DFT results

When an O atom (bonded to 2 In and 2 Zn; 2.69 Å from the defect) at an O vacancy holding one H (charge -1; as H on metal; the missing O was bonded to 3 In; nearest metals In at 1.6 Å, In at 1.9 Å, In at 2.1 Å, Zn at 3.0 Å and Zn at 3.3 Å) in a-InGaZnO4 at a low density of 4.75 g/cm³ is calculated with HSE06 on r2SCAN geometries (remark: such values missed their lab check; a learned potential made the glass; it may ionize in a larger cell; metals trap two of the electrons, and in HSE06 such forms are almost never as stable as charge +1), the ¹⁷O C_Q is -2.25 MHz.